First-principles data

At the r2SCAN+rVV10 level, a single Cu adatom on Cu(100) with 25% of the surface-layer atoms replaced by Pb (remark: not checked against measurements; the adatom is metastable, as it's lower once it enters or rearranges the surface; the added element's arrangement is assumed) shows a lowest hopping diffusion barrier of 0.457 eV and a surface exchange barrier of 0.273 eV.

According to rev-vdW-DF2, an isolated Ag adatom on H-covered Ru(0001) (1 ML H, fcc sites) (remark: the same calculation in r2SCAN+rVV10 missed its lab check on barriers) has a lowest hopping diffusion barrier of 0.194 eV.